Relaxed structures from a DFT study of interstitial H near the interface of amorphous Al2O3 on ZnO(11-20)

They can include metastable forms and reference structures, such as a clean host or a free molecule. Learned potentials proposed many of the starting structures, and made any amorphous part.

A periodic cell (Al50HO139Zn64, charge +1), relaxed in HSE06:
254
Lattice="11.2082 0 0 0 10.4233 0 0 0 24.4161" pbc="T T T"
Zn 7.619 2.706 0.241
O 9.646 1.75 0.546
O 3.983 7.172 0.487
Zn 3.865 5.163 0.625
Zn 9.58 10.209 0.584
O 7.606 4.582 0.745
O 7.59 10.012 0.657
O 3.804 2.097 0.829
Zn 1.875 2.618 0.771
O 1.889 4.638 0.787
O 9.509 7.294 0.811
Zn 2.048 7.939 0.811
Zn 7.661 7.911 0.849
O 2.039 9.83 0.834
Zn 3.78 0.092 0.934
Zn 9.353 5.256 0.866
O 6.716 2.077 2.228
Zn 10.342 2.529 2.231
Zn 6.734 0.134 2.345
O 10.412 4.532 2.345
O 4.742 4.657 2.307
Zn 6.66 5.183 2.27
Zn 4.849 7.81 2.271
O 10.399 9.784 2.346
O 1.036 1.983 2.372
Zn 4.884 2.685 2.404
O 1.138 7.185 2.427
O 6.696 7.189 2.37
Zn 10.491 7.826 2.421
O 4.879 9.799 2.361
Zn 1.049 10.417 2.361
Zn 1.036 5.228 2.49
O 9.472 1.965 3.905
Zn 7.61 2.623 3.873
O 3.915 7.215 3.92
O 7.612 9.787 3.945
O 3.896 1.969 3.954
Zn 2.02 2.575 3.969
O 2.026 4.557 4.019
O 7.586 4.597 3.952
Zn 3.876 5.234 3.967
Zn 9.457 5.172 3.966
O 9.493 7.157 3.984
Zn 2.048 7.842 4.027
Zn 7.621 7.802 3.986
O 2.026 9.811 4.002
Zn 3.905 10.406 3.987
Zn 9.478 10.41 3.96
O 6.69 1.958 5.521
Zn 10.412 2.567 5.522
O 1.073 1.951 5.581
Zn 4.825 2.587 5.576
O 10.415 4.548 5.577
O 4.803 4.573 5.582
Zn 1.07 5.182 5.618
Zn 6.674 5.195 5.563
O 1.091 7.163 5.62
O 6.689 7.175 5.612
Zn 4.826 7.801 5.578
Zn 10.424 7.783 5.593
O 4.82 9.778 5.617
O 10.411 9.764 5.593
Zn 1.072 10.397 5.607
Zn 6.693 10.402 5.573
Zn 7.624 2.558 7.134
O 3.891 1.944 7.194
O 9.488 1.92 7.151
Zn 2.024 2.567 7.176
O 2.016 4.545 7.223
O 7.611 4.54 7.178
Zn 3.877 5.181 7.206
Zn 9.481 5.154 7.195
O 9.489 7.137 7.212
O 3.899 7.165 7.218
Zn 2.025 7.779 7.23
Zn 7.623 7.776 7.227
O 2.009 9.754 7.225
O 7.609 9.753 7.211
Zn 3.88 10.386 7.237
Zn 9.482 10.365 7.221
Zn 10.434 2.519 8.75
O 1.097 1.92 8.801
O 6.697 1.912 8.763
Zn 4.837 2.56 8.799
O 4.798 4.545 8.838
O 10.424 4.498 8.812
Zn 1.08 5.139 8.84
Zn 6.66 5.173 8.765
Zn 10.438 7.741 8.808
Zn 4.825 7.791 8.838
Zn 1.065 10.362 8.834
Zn 6.667 10.357 8.822
O 1.102 7.123 8.865
O 6.691 7.152 8.875
O 10.401 9.717 8.872
O 4.787 9.767 8.893
Zn 7.647 2.566 10.324
O 9.489 1.838 10.355
O 3.952 1.935 10.439
Zn 2.093 2.548 10.355
O 7.581 4.541 10.371
Zn 9.472 5.051 10.432
O 9.485 7.045 10.404
Zn 2.094 7.753 10.425
O 1.966 9.711 10.447
O 2.026 4.533 10.459
Zn 3.9 5.169 10.469
O 3.973 7.159 10.509
Zn 7.628 7.703 10.495
O 7.593 9.676 10.454
Zn 9.463 10.283 10.508
Zn 3.839 10.366 10.536
Zn 10.524 2.376 11.918
O 1.18 1.751 11.959
O 6.746 1.893 11.989
O 10.459 4.341 12.022
Zn 10.415 7.561 12
Zn 6.672 10.299 12.044
Zn 4.835 2.534 12.111
O 4.865 4.575 12.134
Zn 1.089 5.077 12.144
Zn 6.771 5.165 12.084
O 1.139 7.117 12.133
Zn 1.006 10.188 12.144
Zn 4.876 7.774 12.184
O 10.268 9.524 12.24
O 4.811 9.77 12.196
O 6.83 7.187 12.356
O 8.008 4.164 13.147
O 2.464 9.371 13.226
O 9.315 1.551 13.315
Al 7.768 2.466 13.346
O 2.411 4.128 13.318
O 3.594 1.615 13.351
Al 2.02 2.382 13.432
O 9.328 6.544 13.399
O 3.659 6.8 13.433
Al 2.125 7.693 13.516
Al 9.678 4.749 13.646
O 7.687 9.569 13.624
Al 3.927 5.026 13.654
Al 7.92 7.678 13.787
Al 3.846 10.349 13.778
Al 9.54 10.007 13.946
O 0.552 2.786 14.299
O 0.179 5.473 14.264
O 11.165 0.204 14.494
O 6.777 1.914 14.677
O 4.946 4.147 14.809
Al 10.339 1.865 14.874
Al 10.755 7.016 14.928
O 9.524 8.383 14.874
O 5.205 9.999 14.858
O 1.083 8.01 14.958
Al 7.032 0.182 15.137
O 9.521 3.612 15.082
Al 1.287 4.272 15.17
O 7.289 7.222 15.359
O 8.836 0.381 15.513
O 2.796 5.416 15.466
O 2.584 0.207 15.564
Al 1.04 9.773 15.587
O 2.411 2.967 15.947
Al 6.155 3.058 15.897
Al 3.815 3.991 16.206
O 6.869 4.715 16.4
Al 8.698 7.631 16.527
O 4.732 7.702 16.464
Al 6.206 6.398 16.587
Al 3.376 6.563 16.648
O 10.197 6.635 16.575
Al 5.033 9.486 16.558
O 10.472 1.869 16.672
O 4.657 2.497 16.743
Al 10.164 3.598 16.74
O 0.436 4.538 16.717
Al 3.126 1.471 16.785
O 6.612 10.266 16.828
Al 9.677 0.247 17.135
O 0.147 9.78 17.177
O 7.168 2.413 17.343
O 4.579 5.353 17.284
O 8.944 8.969 17.646
O 1.998 6.859 17.682
O 4.025 10.352 17.68
O 7.337 7.055 17.813
Al 7.497 4.049 17.879
Al 0.274 5.981 17.864
O 9.219 4.284 18.063
Al 7.077 0.895 18.306
O 2.34 1.586 18.481
O 8.838 0.803 18.642
Al 0.21 9.06 18.813
Al 7.744 8.439 18.867
O 2.933 4.278 18.992
O 10.882 7.362 19.028
Al 3.089 0.102 19.141
Al 4.6 4.922 19.118
Al 1.487 3.108 19.153
O 6.347 4.306 19.196
O 0.425 4.751 19.184
Al 2.629 7.436 19.232
O 2.009 9.096 19.233
O 6.567 9.689 19.206
O 4.374 6.913 19.318
O 11.034 2.417 19.444
Al 10.075 3.978 19.672
O 6.37 1.647 20.035
Al 9.824 1.305 20.087
O 10.663 9.987 20.113
H 4.706 7.086 20.219
O 8.747 2.867 20.277
O 8.282 7.838 20.446
Al 7.063 3.239 20.508
O 2.06 6.535 20.534
Al 9.934 7.044 20.54
Al 5.898 0.049 20.608
O 4.093 10.323 20.645
Al 2.538 4.781 20.85
O 9.631 5.315 20.821
O 1.857 3.109 20.941
O 4.35 4.736 20.916
O 11.111 7.735 21.733
O 7.03 4.474 21.801
O 10.176 1.128 21.938
O 6.771 9.699 21.929
Al 10.98 9.896 21.921
O 1.49 0.153 22.011
O 5.548 6.901 22.058
Al 7.22 7.843 22.106
Al 1.74 1.947 22.211
Al 5.45 5.11 22.201
Al 1.665 7.131 22.169
Al 3.245 10.124 22.305
Al 8.806 4.987 22.412
O 3.045 8.276 22.448
O 2.037 5.32 22.517
O 3.413 1.583 22.691
O 8.571 6.823 22.738
O 8.926 3.367 23.072
Al 10.177 2.238 23.333
Al 4.65 7.935 23.395
O 10.22 9.256 23.429
O 0.736 2.642 23.506
Al 10.26 7.414 23.528
O 4.779 4.178 23.567
O 10.407 5.386 23.554
O 4.58 9.807 23.582
O 6.198 1.562 23.677
Al 4.637 2.399 23.688
Al 6.426 10.151 23.674
Al 0.932 5.213 23.832
O 6.447 8.213 23.81
O 0.928 7.081 23.902

A periodic cell (Al50HO139Zn64, charge -1), relaxed in HSE06:
254
Lattice="11.2082 0 0 0 10.4233 0 0 0 24.4161" pbc="T T T"
Zn 7.483 2.714 0.154
Zn 3.908 5.219 0.404
O 9.583 1.705 0.538
O 7.487 9.842 0.582
Zn 9.476 10.158 0.552
Zn 1.867 2.597 0.749
O 1.867 4.614 0.696
O 7.539 4.593 0.686
Zn 7.51 7.775 0.67
O 9.416 7.268 0.78
O 3.774 7.474 0.811
Zn 1.859 7.965 0.836
O 1.855 9.874 0.789
O 3.729 1.91 0.886
Zn 9.298 5.234 0.876
Zn 3.662 10.327 0.992
O 6.676 2.072 2.186
Zn 10.288 2.519 2.2
O 4.67 4.659 2.198
Zn 6.587 5.172 2.223
Zn 6.697 0.12 2.255
Zn 4.823 2.681 2.338
O 10.378 4.521 2.33
O 6.646 7.176 2.323
O 10.312 9.778 2.326
Zn 0.954 0.025 2.359
O 0.986 2.012 2.37
Zn 1.028 5.218 2.406
Zn 4.806 7.845 2.397
Zn 10.377 7.819 2.395
O 4.853 9.835 2.426
O 1.012 7.176 2.47
Zn 7.572 2.621 3.828
O 9.444 1.977 3.908
O 7.552 4.598 3.901
Zn 3.851 5.227 3.894
Zn 7.579 7.814 3.923
O 7.574 9.8 3.893
Zn 3.859 0.037 3.995
O 3.866 2.019 3.954
Zn 1.982 2.599 3.959
O 1.989 4.578 3.982
Zn 9.433 5.167 3.955
O 3.858 7.201 4.002
O 9.437 7.152 3.993
Zn 1.998 7.846 4.013
O 1.986 9.826 3.977
Zn 9.434 10.42 3.95
O 6.689 1.976 5.51
Zn 10.404 2.581 5.518
O 4.794 4.598 5.537
Zn 6.67 5.213 5.527
Zn 6.682 10.415 5.531
O 1.07 1.971 5.599
Zn 4.825 2.618 5.554
O 10.407 4.562 5.566
Zn 1.066 5.202 5.601
O 1.068 7.182 5.636
O 6.679 7.194 5.582
Zn 4.812 7.817 5.594
Zn 10.403 7.795 5.573
O 4.811 9.796 5.588
O 10.395 9.781 5.569
Zn 1.056 10.413 5.596
Zn 7.644 2.574 7.119
O 7.625 4.557 7.134
O 9.514 1.946 7.176
O 3.902 1.974 7.18
Zn 2.028 2.587 7.204
O 2.017 4.567 7.215
Zn 3.885 5.193 7.178
Zn 9.501 5.168 7.207
O 3.893 7.172 7.219
O 9.497 7.151 7.207
Zn 2.024 7.796 7.235
Zn 7.634 7.792 7.191
O 2.014 9.779 7.205
O 7.629 9.771 7.15
Zn 3.883 10.415 7.193
Zn 9.497 10.386 7.221
O 6.745 1.933 8.766
Zn 10.469 2.538 8.79
Zn 4.882 2.583 8.771
O 10.448 4.519 8.821
O 4.833 4.564 8.806
Zn 6.708 5.177 8.75
O 6.725 7.156 8.844
Zn 4.857 7.793 8.812
Zn 10.463 7.768 8.796
O 10.439 9.747 8.846
O 4.847 9.769 8.783
Zn 1.09 10.397 8.83
Zn 6.726 10.372 8.793
O 1.144 1.957 8.862
Zn 1.109 5.15 8.864
O 1.124 7.138 8.876
Zn 7.733 2.527 10.348
O 7.658 4.509 10.321
O 9.592 1.849 10.424
O 3.991 1.962 10.398
Zn 3.92 5.16 10.445
O 3.963 7.14 10.44
O 9.554 7.086 10.397
O 2.035 9.741 10.408
O 7.685 9.706 10.37
Zn 3.892 10.399 10.382
Zn 2.116 2.552 10.486
O 2.049 4.547 10.489
Zn 9.537 5.094 10.482
Zn 7.691 7.736 10.455
Zn 2.098 7.775 10.455
Zn 9.563 10.275 10.56
O 4.915 9.753 11.929
O 6.806 1.865 12.013
Zn 10.644 2.388 12.002
Zn 6.803 5.111 12.004
Zn 10.484 7.623 12.042
Zn 4.9 2.524 12.065
O 10.539 4.366 12.062
O 4.891 4.549 12.116
Zn 4.887 7.762 12.079
Zn 6.804 10.247 12.077
O 1.319 1.808 12.151
Zn 1.169 5.108 12.213
O 6.755 7.095 12.214
O 1.232 7.168 12.208
O 10.51 9.593 12.216
Zn 1.182 10.259 12.159
O 8.023 4.168 13.126
O 9.264 6.53 13.161
O 8.058 9.285 13.206
O 2.659 9.424 13.211
O 3.748 1.635 13.362
O 9.326 1.592 13.377
Al 7.778 2.48 13.391
O 2.465 4.205 13.431
O 3.745 6.814 13.404
Al 4.143 10.346 13.517
Al 9.684 4.846 13.628
Al 4.005 5.068 13.639
Al 7.894 7.568 13.571
Al 2.268 7.771 13.572
Al 2.199 2.398 13.791
Al 9.579 9.913 13.954
O 0.226 5.596 14.336
O 0.584 2.889 14.364
O 5.546 10.023 14.44
O 11.106 0.264 14.574
O 6.776 2.03 14.755
Al 10.395 1.954 14.819
O 4.969 4.279 14.88
O 9.816 8.325 14.921
O 9.544 3.742 15.067
O 1.306 8.145 15.053
Al 1.343 4.396 15.229
Al 11.071 7.107 15.16
O 7.489 7.21 15.243
Al 6.826 0.3 15.338
O 8.598 0.111 15.483
O 2.473 0.425 15.623
O 2.556 3.015 15.745
O 2.819 5.579 15.684
Al 1.037 9.896 15.663
Al 6.138 3.207 15.911
Al 3.807 4.175 16.283
O 4.991 7.696 16.313
O 6.891 4.806 16.396
Al 6.33 6.501 16.438
Al 8.835 7.638 16.428
O 10.226 1.867 16.595
Al 10.116 3.623 16.727
O 10.302 6.606 16.663
Al 3.192 1.518 16.826
O 0.471 4.426 16.825
O 4.665 2.689 16.905
Al 3.514 6.765 16.983
O 6.382 10.405 17.005
Al 9.542 0.221 17.057
O 0.033 9.835 17.174
O 7.236 2.553 17.285
O 4.604 5.393 17.495
O 8.961 8.935 17.648
Al 5.086 9.123 17.601
O 1.831 6.843 17.713
O 7.447 6.996 17.74
O 3.967 0.062 17.793
Al 7.508 4.181 17.895
Al 0.289 5.935 17.957
O 9.236 4.334 18.097
Al 7.022 1.116 18.25
O 2.211 1.624 18.415
O 3.973 7.91 18.439
O 8.713 0.759 18.611
Al 7.759 8.349 18.834
Al 11.167 9.067 18.787
O 2.85 4.171 18.899
Al 1.389 3.059 19.137
Al 4.576 4.527 19.072
O 10.837 7.326 19.082
O 6.252 9.262 19.126
Al 2.888 0.148 19.163
O 6.338 4.158 19.215
Al 2.435 7.671 19.158
O 0.427 4.743 19.345
O 1.701 9.257 19.27
O 10.929 2.39 19.413
Al 10.021 3.952 19.715
O 6.307 1.504 19.928
Al 9.719 1.265 20.078
O 10.458 9.973 20.128
O 8.668 2.81 20.272
O 8.4 7.925 20.394
O 2.278 6.64 20.49
Al 5.754 10.301 20.485
Al 6.999 3.149 20.558
Al 9.915 6.993 20.577
O 3.954 10.301 20.637
Al 2.422 4.804 20.708
O 4.275 4.708 20.814
O 9.515 5.269 20.831
O 1.847 3.036 20.892
H 6.053 7.002 21.158
O 11.105 7.683 21.729
O 6.879 4.402 21.833
O 6.746 9.718 21.81
O 10.092 1.126 21.939
Al 7.216 7.842 21.894
Al 10.885 9.885 21.905
O 1.368 0.139 21.957
Al 1.64 7.095 22.132
Al 1.651 1.921 22.191
Al 5.224 4.912 22.288
O 1.75 5.267 22.319
Al 3.124 10.079 22.317
Al 8.68 4.969 22.431
O 2.898 8.306 22.546
O 3.275 1.458 22.722
O 8.541 6.829 22.671
O 8.82 3.323 23.047
O 4.526 6.198 23.176
Al 10.098 2.221 23.334
O 10.149 9.214 23.401
O 0.655 2.656 23.481
O 4.703 3.78 23.538
Al 10.213 7.37 23.509
O 10.297 5.331 23.553
Al 4.428 7.872 23.589
O 6.307 8.086 23.564
O 4.51 9.782 23.609
Al 6.353 10.028 23.571
O 6.184 1.418 23.665
Al 4.56 2.101 23.734
Al 0.836 5.137 23.765
O 0.859 7 23.903

A periodic cell (Al50HO139Zn64, net moment 1 μB), relaxed in HSE06:
254
Lattice="11.2082 0 0 0 10.4233 0 0 0 24.4161" pbc="T T T"
Zn 7.524 2.781 0.25
O 9.628 1.717 0.527
O 3.933 7.187 0.517
O 7.452 9.902 0.455
Zn 9.491 10.177 0.536
O 7.548 4.708 0.628
Zn 3.82 5.183 0.636
O 1.866 4.626 0.708
Zn 7.536 7.808 0.651
O 1.974 9.815 0.749
Zn 1.868 2.642 0.808
O 9.455 7.313 0.762
Zn 1.966 7.908 0.775
O 3.772 2.052 0.865
Zn 9.329 5.283 0.917
Zn 3.711 0.053 0.963
O 6.745 2.067 2.116
Zn 6.722 0.1 2.243
Zn 10.327 2.499 2.226
Zn 6.639 5.204 2.24
O 10.396 4.505 2.322
O 4.736 4.635 2.271
O 6.67 7.21 2.27
Zn 4.813 7.81 2.289
O 4.867 9.796 2.327
O 10.346 9.775 2.269
Zn 1.009 10.386 2.322
O 1.018 1.954 2.357
Zn 4.896 2.668 2.405
Zn 1.021 5.227 2.444
O 1.092 7.182 2.406
Zn 10.438 7.819 2.398
Zn 7.61 2.597 3.834
O 7.603 9.783 3.837
O 9.471 1.945 3.895
O 3.905 1.957 3.934
O 7.579 4.575 3.878
O 3.896 7.186 3.903
Zn 7.611 7.794 3.915
O 2.014 9.793 3.939
Zn 9.474 10.39 3.937
Zn 2.018 2.555 3.967
O 2.013 4.539 3.967
Zn 9.459 5.146 3.98
Zn 3.869 5.205 3.958
O 9.476 7.132 3.958
Zn 2.028 7.818 4.015
Zn 3.893 10.395 3.972
O 6.715 1.936 5.481
Zn 10.426 2.539 5.527
Zn 6.697 5.169 5.534
O 6.708 7.152 5.548
O 10.422 9.736 5.54
Zn 6.716 10.374 5.515
O 1.093 1.927 5.578
Zn 4.847 2.567 5.565
O 10.43 4.521 5.566
O 4.821 4.55 5.551
Zn 1.091 5.152 5.613
O 1.098 7.135 5.609
Zn 4.837 7.769 5.557
Zn 10.428 7.752 5.578
O 4.844 9.747 5.55
Zn 1.084 10.369 5.581
Zn 7.657 2.525 7.118
O 7.644 4.51 7.135
O 7.651 9.723 7.128
O 3.921 1.919 7.174
O 9.526 1.895 7.164
Zn 2.047 2.538 7.189
O 2.039 4.519 7.221
Zn 3.908 5.148 7.198
Zn 9.52 5.122 7.215
O 3.92 7.129 7.186
O 9.518 7.106 7.204
Zn 2.045 7.747 7.228
Zn 7.649 7.743 7.182
O 2.039 9.728 7.184
Zn 9.523 10.335 7.203
Zn 3.911 10.358 7.173
O 1.146 1.906 8.835
O 6.755 1.888 8.77
Zn 4.894 2.537 8.767
Zn 10.472 2.495 8.776
O 4.849 4.519 8.826
O 10.464 4.477 8.834
Zn 6.726 5.129 8.754
O 6.743 7.11 8.843
Zn 4.871 7.744 8.797
Zn 10.477 7.719 8.803
O 4.866 9.721 8.774
O 10.461 9.699 8.834
Zn 1.116 10.343 8.811
Zn 6.745 10.325 8.771
Zn 1.125 5.114 8.864
O 1.143 7.099 8.878
O 7.673 4.474 10.34
O 9.574 1.81 10.412
O 3.999 1.926 10.408
Zn 2.129 2.539 10.408
Zn 7.718 2.491 10.358
O 3.98 7.105 10.447
O 9.575 7.054 10.432
Zn 7.708 7.699 10.445
O 2.063 9.7 10.404
O 7.698 9.665 10.362
Zn 3.922 10.358 10.369
O 2.056 4.527 10.51
Zn 3.936 5.124 10.456
Zn 9.554 5.06 10.482
Zn 2.11 7.732 10.457
Zn 9.577 10.237 10.523
O 4.941 9.728 11.946
Zn 10.589 2.367 11.967
Zn 6.826 5.079 12.012
O 1.274 1.795 12.072
O 6.818 1.838 12.069
Zn 4.913 2.492 12.064
O 10.543 4.34 12.094
O 4.919 4.511 12.14
Zn 10.486 7.617 12.071
Zn 4.905 7.728 12.071
Zn 1.209 10.218 12.126
Zn 6.836 10.224 12.057
Zn 1.173 5.107 12.231
O 10.531 9.602 12.207
O 6.765 7.062 12.255
O 1.246 7.161 12.26
O 8.031 4.146 13.167
O 9.271 6.518 13.244
O 8.09 9.269 13.198
O 2.671 9.427 13.245
O 3.709 1.608 13.358
O 9.333 1.554 13.43
O 2.492 4.173 13.421
O 3.788 6.783 13.436
Al 7.777 2.464 13.454
Al 4.168 10.332 13.507
Al 2.15 2.408 13.56
Al 4.029 5.023 13.648
Al 7.888 7.567 13.585
Al 2.322 7.762 13.598
Al 9.691 4.822 13.655
Al 9.616 9.954 13.9
O 0.671 2.83 14.419
O 0.252 5.519 14.368
O 5.536 10.043 14.492
O 11.131 0.266 14.611
O 9.975 8.362 14.839
Al 10.44 1.952 14.851
O 6.791 2.058 14.856
O 4.909 4.189 14.933
O 9.581 3.701 15.082
Al 11.165 7.064 15.127
O 1.385 8.115 15.104
Al 1.334 4.319 15.333
O 7.548 7.363 15.34
Al 6.813 0.316 15.384
O 8.572 0.003 15.509
O 2.77 5.596 15.708
Al 1.015 9.858 15.72
O 2.454 0.341 15.857
O 2.557 3.032 15.986
Al 6.188 3.302 15.993
Al 3.785 4.238 16.345
O 6.883 4.934 16.274
Al 9.014 7.828 16.262
O 5.014 7.783 16.353
Al 6.334 6.603 16.455
O 10.169 1.83 16.614
O 10.333 6.676 16.633
Al 9.994 3.582 16.794
O 0.382 4.378 16.904
Al 3.107 1.557 16.951
Al 3.471 6.812 16.991
O 6.363 0.143 17.076
Al 9.473 0.206 17.08
O 4.7 2.911 17.247
O 11.116 9.756 17.215
O 7.344 2.814 17.341
O 4.551 5.467 17.524
O 8.744 8.849 17.65
Al 5.044 9.225 17.616
O 1.764 6.827 17.765
O 4.022 0.205 17.948
Al 7.475 4.661 17.922
Al 0.207 5.928 17.973
O 7.258 6.655 18.014
O 9.236 4.495 18.139
Al 7.056 1.342 18.22
O 3.857 8.038 18.378
O 2.113 1.583 18.507
O 8.685 0.772 18.618
O 2.744 4.163 18.827
Al 7.627 8.177 18.835
Al 4.54 4.234 18.875
Al 11.139 9.069 18.855
Al 1.307 3.071 19.082
O 10.732 7.345 19.114
Al 2.856 0.151 19.241
O 6.334 4.24 19.222
Al 2.389 7.68 19.16
O 6.171 9.155 19.158
O 10.848 2.45 19.32
O 0.411 4.816 19.445
O 1.653 9.259 19.358
Al 9.983 4.003 19.732
O 6.305 1.557 19.906
Al 9.694 1.314 20.059
O 10.406 10 20.169
O 8.663 2.83 20.308
O 8.267 7.877 20.448
Al 5.752 10.346 20.421
Al 7.001 3.221 20.51
O 2.454 6.665 20.533
Al 2.366 4.768 20.607
Al 9.869 6.981 20.632
O 4.228 4.444 20.703
O 3.959 10.329 20.703
O 1.749 3.037 20.854
O 9.452 5.276 20.873
H 4.062 6.741 21.376
O 11.126 7.643 21.72
O 6.865 4.477 21.814
O 6.77 9.804 21.816
O 10.157 1.225 21.938
Al 10.894 9.983 21.917
O 1.376 0.205 22.012
Al 5.186 4.909 22.081
O 4.766 6.657 22.058
Al 1.629 7.093 22.144
Al 7.475 8.096 22.059
Al 1.621 1.998 22.199
O 1.815 5.269 22.294
Al 3.122 10.152 22.361
Al 8.672 4.984 22.494
O 2.872 8.353 22.567
O 8.634 6.886 22.675
O 3.263 1.576 22.754
O 8.757 3.327 23.071
Al 10.092 2.3 23.343
O 10.112 9.23 23.337
Al 4.507 7.923 23.4
O 0.646 2.836 23.473
O 4.582 4.126 23.529
Al 10.286 7.37 23.521
O 6.359 7.951 23.458
Al 6.327 10.282 23.532
O 6.107 1.634 23.589
O 10.303 5.315 23.55
O 4.572 9.794 23.562
Al 4.515 2.376 23.706
Al 0.841 5.016 23.71
O 0.889 6.961 23.887
